Calculated properties

We ran r²SCAN+rVV10 on ZnIn₂SnAs₄ (I-42m, tetragonal) (evaluated at temperature T = 300 K) and found that its intragrain lattice thermal conductivity along a for a grain size of 100 nm is 5.9 W/(m·K), its b-axis lattice thermal conductivity of a single 100 nm grain is 5.9 W/(m·K) and its lattice thermal conductivity along the c axis within a single 100 nm grain is 5.5 W/(m·K). When NiIn₂GeO₆ (R3, rhombohedral) (evaluated at temperature T = 600 K) is calculated with r²SCAN+U, the intragrain lattice thermal conductivity along a for a grain size of 100 nm is 3.6 W/(m·K), the b-axis lattice thermal conductivity of a single 100 nm grain is 3.6 W/(m·K) and the lattice thermal conductivity along the c axis within a single 100 nm grain is 3.2 W/(m·K).